Simulation summary

At the PET-MAD-S 1.6 (machine-learned potential) level, trigonal Al2 Ga1 In1 N4 (P3m1) shows a V/N of 11.9 Å^3/atom.